At the r2SCAN+D3(BJ) level, BaSrS2O8 (space group R-3) (remark: without LO-TO splitting) shows a highest-frequency Γ mode without LO–TO splitting of 1171 cm⁻¹. At the PET-OMat-S (machine-learned potential) level, PdNiSi2 (space group Pmm2) shows a polycrystalline shear modulus in the Voigt-Reuss-Hill approximation of 52.97 GPa, an E_Hill of 143.1 GPa, an isotropic Poisson ratio (VRH) of 0.351, a longitudinal wave velocity of the polycrystalline aggregate of 5.716 km s⁻¹, a speed of sound (shear waves, polycrystal) of 2.740 km s⁻¹ and a Debye temperature from elastic constants of 389.9 K. According to r2SCAN+rVV10, NbAs (space group I41md) (-1% biaxial strain in the (110) plane) has an energy relative to the unstrained structure of 4.560 meV/atom and an avg. in-plane stress (+ = tension) of -4.081 GPa. At the HSE06 level, SrAlGaSe4 (space group Ama2) shows a calculated minimum direct energy gap of 3.461 eV. According to rVV10, In5N4 (space group R-3m) (on the lattice of Sc5N4) (remark: without LO-TO splitting) has a highest-frequency Γ mode without LO–TO splitting of 568 cm⁻¹. According to HSE06, InAl3AsBi3 (space group Amm2) has a volume of 30.8 Å³ per atom. At the HSE06 level, BaPb3Se4 (space group Cmmm) shows a lowest ω_opt(Γ) (< 0 if imaginary) of -46.73 cm⁻¹. At the PBEsol level, AgErS2 (space group R-3m) shows a density ρ of 7.084 g/cm³, a nearest-neighbor distance averaged over all atoms of 2.713 Å, a lattice parameter along the a axis of 3.979 Å, a lattice parameter c of 17.40 Å and an Ag-site bond length averaged over the 6 nearest neighbours of 2.725 Å. At the r2SCAN level, CsOsF6 (space group R-3m) (remark: without LO-TO splitting) shows a highest-frequency Γ mode without LO–TO splitting of 677 cm⁻¹. According to SevenNet-0 (machine-learned potential), Sc2H2O2SeS (space group Pm) has a compression modulus of 59 GPa. According to PBEsol, BaZnS2O8 (space group R-3) has a single-crystal elastic constant C33 of 68.68 GPa, a single-crystal elastic constant C44 of 34.11 GPa, an isotropic Poisson ratio (VRH) of 0.269, a longitudinal wave velocity of the polycrystalline aggregate of 4.831 km s⁻¹, a speed of sound (shear waves, polycrystal) of 2.717 km s⁻¹ and a Debye temperature from elastic constants of 387.4 K. According to HSE06, BeAg2GeTe3Se (space group P1) has a lowest ω_opt(Γ) (< 0 if imaginary) of 31.57 cm⁻¹. According to PBEsol, Cs3KAu2P2 (space group Pm) has a Debye temperature from elastic constants of 116.0 K. According to r2SCAN+D3(BJ), CsLiZnS2 (space group I-4m2) has a heat of formation of -1.41 eV per atom. At the MACE-MPA-0+D3(BJ) (machine-learned potential) level, YPSe4 (space group P-1) (at 0.5 GPa) (remark: without LO-TO splitting) shows a highest-frequency Γ mode without LO–TO splitting of 428 cm⁻¹. At the HSE06 level, SrAg2P4 (space group I4/mmm) (remark: doubtful: it includes the strain energy of another functional's geometry) shows a heat of formation of -0.23 eV per atom. At the ωB97X level, CaGeTe2 (space group P4/mmm) shows a calculated electronic band gap of 4.54 eV. At the r2SCAN level, HfZrLi2 (space group P4mm) (on the lattice of HfZrAg2) shows a N(E) within ~0.2 eV of E_F of 0.685 states/eV per atom and an average Fermi velocity of 3.844 10⁵ m/s. According to PET-OMAD-S (machine-learned potential), In4BP5 (space group R3m) has a compression modulus of 71 GPa. According to HSE06+D3(BJ), Al2B (space group P-3m1) (remark: without LO-TO splitting) has a highest-frequency Γ mode without LO–TO splitting of 644 cm⁻¹. At the PBEsol+D3(BJ) level, In2Ga2TeS5 (space group Cm) shows a hole effective mass m_h* harmonically averaged over directions of 0.495 m_e. According to PBEsol, Ti2Rh4SiGe (space group Cmmm) (+1.5% biaxial strain in the (001) plane, other dimensions held) has a nearest-neighbor distance averaged over all atoms of 2.668 Å, a min. Si–1NN distance of 2.664 Å and a distance from Si to its farthest first-shell neighbor of 2.814 Å. According to r2SCAN, CuPt-ordered In2SbAs (space group R3m) has a volume of 31.8 Å³ per atom. According to r2SCAN, CsLi2As (space group R-3m) has an effective mass of electrons of 0.26 m_e. According to PET-OMAD-S (machine-learned potential), Ta3Mn (space group P4/mmm) (remark: without LO-TO splitting) has a highest-frequency Γ mode without LO–TO splitting of 219 cm⁻¹. According to LAK, NaCrTiS4 (space group Cm) (at 5 GPa) has a net magnetization of 0.43 μB/atom. At the PBEsol level, Pd2In3 (space group P-3m1) (+2.4% uniaxial strain along [0001]) shows a lowest ω_opt(Γ) (< 0 if imaginary) of 91.83 cm⁻¹. At the r2SCAN level, Cd4As5P3 (space group P2) shows a polycrystalline shear modulus in the Voigt-Reuss-Hill approximation of 24.35 GPa, an E_Hill of 62.35 GPa, an ω_max(Γ) of the simulation cell of 371.4 cm⁻¹, a mixing enthalpy with respect to I4122 CdAs2 and I4122 CdP2 of 18.09 meV/atom, an isotropic Poisson ratio (VRH) of 0.280 and a longitudinal wave velocity of the polycrystalline aggregate of 3.906 km s⁻¹. At the PBEsol level, CsKS (space group P4/nmm) shows a lowest ω_opt(Γ) (< 0 if imaginary) of 44.60 cm⁻¹, an average ε_∞ of 3.754, a directionally averaged lattice thermal conductivity κ_L at room temperature of 0.686 W/(m K), a κ_ph(300 K) perpendicular to the c axis of 0.742 W/(m K), a c-axis κ_lat at room temperature of 0.574 W/(m K) and an orientation-averaged phonon thermal conductivity at room temperature for isotopically pure material of 0.687 W/(m K). At the TM level, Nb3CN2 (space group Amm2) shows a N(E) within ~0.2 eV of E_F of 0.248 states/eV per atom. According to MACE-MPA-0 (machine-learned potential), Y2Hf2RuIr3 (space group I4mm) has a heat of formation of -0.82 eV per atom. According to r2SCAN, Zn3AsCl2I (space group Pm) (on the lattice of Zn3PCl2I) has a lowest ω_opt(Γ) (< 0 if imaginary) of 42.85 cm⁻¹, an average ε_∞ of 4.758 and a static refractive index n(0) averaged over directions of 2.181.